Calculated properties

crystal, space group, functional, remark, highest zone-center phonon [cm⁻¹]
Ba8ZrTi7O24, I4mm, r2SCANh, without LO-TO splitting, 817
YCu3Te3, R-3, r2SCAN meta-GGA, without LO-TO splitting, 179
orthorhombic Ca3MoO6, Cmc21, r2SCAN meta-GGA, without LO-TO splitting, 908
Sr2DyTaO6, P21/c, r2SCAN+rVV10, without LO-TO splitting, 810
orthorhombic BaTa6O16, Amm2, r2SCANh, without LO-TO splitting, 908
tetragonal Rb2CdSnO4, I-4, r2SCAN meta-GGA, without LO-TO splitting, 679
monoclinic lutetium hafnate (Lu2Hf2O7), C2/m, r2SCAN0, without LO-TO splitting, 897
AgIn5Te8, P-42m, r2SCAN+rVV10, without LO-TO splitting, 191